Calculated properties

At the LAK on r2SCAN geometries level, a Zn atom (bonded to 4 O; 2.56 Å from the defect) at an O vacancy holding one H (charge -1; as H on metal; the missing O was bonded to 2 In and 2 Zn; nearest metals In at 1.9 Å, Zn at 2.1 Å, Zn at 2.1 Å, In at 2.2 Å and Zn at 3.5 Å) in amorphous InZnO_x (In/Zn = 1/2) (remark: such values missed their lab check; a learned potential made the glass; it may ionize in a larger cell; metals trap two of the electrons, and in HSE06 such forms are almost never as stable as charge +1) shows a ⁶⁷Zn NMR quadrupolar coupling parameter C_Q of -18.1 MHz. According to r²SCAN, a Zn atom (bonded to 4 O; 3.97 Å from the defect) at an O vacancy with one H 3.9 Å away (charge -1; as H on metal; the missing O was bonded to 4 Zn; the metals nearest to the vacant site are Zn at 1.6 Å, Zn at 1.8 Å, Zn at 1.9 Å, Zn at 2.1 Å and Zn at 2.9 Å) in amorphous GaZnO_x (Ga/Zn = 1/2) (remark: such values missed their lab check; a learned potential made the glass; it may ionize in a larger cell; metals trap two of the electrons, and in HSE06 such forms are almost never as stable as charge +1) has a ⁶⁷Zn NMR quadrupolar coupling parameter C_Q of 22.3 MHz and a quadrupolar asymmetry parameter η_Q of 0.32. According to HSE06 on r2SCAN geometries, a Zn atom (with a share of the trapped electrons; neighbours O at 1.98, 2.08 and 2.16 Å; nearest metal Zn at 2.58 Å; 1.58 Å from the defect) at an O vacancy with one H 2.2 Å away (charge -1; as H on metal; the missing O was bonded to 4 Zn; the metals nearest to the vacant site are Zn at 1.6 Å, Zn at 1.6 Å, Zn at 1.9 Å, Zn at 2.3 Å and Zn at 3.4 Å) in amorphous InZnO_x (In/Zn = 1/5) (remark: such values missed their lab check; a learned potential made the glass; it may ionize in a larger cell; metals trap two of the electrons, and in HSE06 such forms are almost never as stable as charge +1) has a ⁶⁷Zn NMR quadrupolar coupling parameter C_Q of -18.7 MHz and a quadrupolar asymmetry parameter η_Q of 0.45. According to HSE06 on r2SCAN geometries, a Zn atom (bonded to 4 O; 2.07 Å from the defect) at an O vacancy (charge +2; the missing O was bonded to 1 Ga and 3 Zn; nearest metals Zn at 1.8 Å, Zn at 2.1 Å, Zn at 2.3 Å, Ga at 2.5 Å and Zn at 3.2 Å) in amorphous GaZnO_x (Ga/Zn = 1/5) (remark: such values missed their lab check; a learned potential made the glass) has a ⁶⁷Zn NMR quadrupolar coupling parameter C_Q of 35.2 MHz.